Computed values

When hexagonal Bi<sub>3</sub>Ca<sub>5</sub>Cl (P6<sub>3</sub>/mcm, no. 193) is calculated with r²SCAN, the calculated density is 5.41 g cm⁻³, the formation energy ΔE<sub>cp</sub> relative to the most competing phases is -70 meV atom⁻¹ and the cohesive energy E<sub>c</sub> is 3.45 eV per atom.
We ran r²SCAN on hexagonal Ni<sub>3</sub>Ta<sub>3</sub>B<sub>2</sub>P (P-62m, no. 189) and found that its calculated density is 12.32 g cm⁻³, its formation energy ΔE<sub>cp</sub> relative to the most competing phases is 58 meV atom⁻¹, its cohesive energy E<sub>c</sub> is 6.62 eV per atom and its density of states at the Fermi level is 0.45 per eV per atom.